First-principles data

Formula & Symmetry & Case & Theory & Result \\
\hline
Mg$_{3}$Al$_{2}$SiO$_{8}$ & Cm & +0.5% biaxial strain parallel to (010) & GGA-PBEsol & electron effective mass 0.35 m₀ \\
SbAsTe$_{3}$ & Pm & 67% unlike-species pairs, Pm ordering & PET-OMat-S+D3(BJ) (machine-learned potential) & volume 30.8 A^3/atom \\
Sb$_{3}$InTe$_{6}$ & R$\bar{3}$m & 0% unlike-species pairs, R$\bar{3}$m ordering & r²SCAN+D3(BJ) & volume 32.1 A^3/atom \\
cubic perovskite CaVO$_{3}$ & - & - & r²SCAN & R at 589 nm 10.84 %; optical constant n at 589 nm 1.980; optical extinction coefficient at a wavelength of 589 nm 0.050; optical constant n at 193 nm 1.766; optical extinction coefficient at a wavelength of 193 nm 0.831 \\